{"compound": "Ca2GeSe4", "space_group": "Ama2, #40", "method": "r2SCAN + spin-orbit coupling", "valence-band spin splitting [meV]": 3, "spin-splitting parameter α of the valence band [eV Å]": 0.12, "spin splitting ΔCB [meV]": 0.00}
{"compound": "V2ThSrO8", "space_group": "I-4m2, #119", "method": "r²SCAN", "EFG Vzz (Sr) [×10²¹ V/m²]": 2.53, "η of the EFG at Sr": 0.00, "absolute value of the nuclear quadrupole coupling constant of strontium [MHz]": 18.7, "highest Sr NQR frequency [MHz]": 3.11, "EFG Vzz (Th) [×10²¹ V/m²]": -7.48, "η of the EFG at Th": 0.00}
{"compound": "C12H10Cd2N16", "space_group": "P-1, #2", "method": "r2SCAN+rVV10", "bulk modulus K [GPa]": 17}
{"compound": "Tc2SbO6", "space_group": "C2/c, #15", "method": "HSE06", "calculated electronic band gap [eV]": 0.6}
{"compound": "Al7Ag2YCa2", "space_group": "R-3m, #166", "method": "r²SCAN", "formation energy per atom [eV per atom]": -0.4}
{"compound": "Ac3YTl4Te8", "space_group": "R-3m, #166", "method": "r2SCAN+rVV10", "distance to the convex hull [meV/atom]": 30, "E_coh [eV per atom]": 4.13, "D_calc [g cm⁻³]": 7.06, "ΔEf with SOC [eV per atom]": -1.255}
{"compound": "AlAgGeSe4", "space_group": "I-4, #82", "method": "HSE06", "calculated minimum direct energy gap [eV]": 2.60, "calculated energy gap including spin-orbit interaction [eV]": 2.47, "measured": "AlAgGeSe4 (phase not stated): optical gap 2.02 eV (298 K)"}
{"compound": "Ni2La3BaO8", "space_group": "Amm2, #38", "method": "r2SCAN+U", "mean atomic volume [Å^3/atom]": 14}